When an N vacancy in the near-interface region of Si<sub>3</sub>N<sub>4</sub> on polar-face GaN (at a depth of 6.0 Å in GaN, measured from interface 2 between its N face (000-1) and Si<sub>3</sub>N<sub>4</sub>) is calculated with DFT (r2SCAN) (remark: one site in one model; one charge is only metastable; the same calculation in HSE06 missed its lab check), the +1/0 trap level above the GaN valence band edge is 2.42 eV and the 0/-1 trap level above the GaN valence band edge is 2.60 eV. We ran HISS on a dangling bond on a Ga atom bonded to three N, with Br added, near the interface of SiO<sub>2</sub> on the polar orientations of GaN (at a depth of 0.7 Å in GaN, measured from interface 1 between its Ga face (0001) and SiO<sub>2</sub>) (remark: one site in one model; a metastable level in HSE06; a lower structure may be missing; the passivant also bonds to other atoms; the passivant doesn't stay bonded at the defect; the defect moves or rebonds away from this site; a nearby site is lower; a lower state of another sort isn't counted; the same calculation in HSE06 missed its lab check) and found that its +1/0 trap level above the GaN valence band edge is 0.84 eV. When an N vacancy with added 2 H near the interface of Al2SiO5 on GaN(0001) (1.5 Å into the GaN from interface 1, the Ga face, (0001), of GaN against Al2SiO5) is calculated with HISS (remark: one site in one model; a metastable level in HSE06; the passivant doesn't stay bonded at the defect; the defect moves or rebonds away from this site; includes a wider rearrangement of the stack; an unsure charge correction; the same calculation in HSE06 missed its lab check), the +5/+4 trap level above the GaN valence band edge is 2.39 eV.